First-principles data

* Mg<sub>2</sub>P<sub>2</sub>Se<sub>6</sub> (R-3): DFT-HSE06 calculated least direct gap 3.01 eV, calculated band gap with spin-orbit coupling 3.00 eV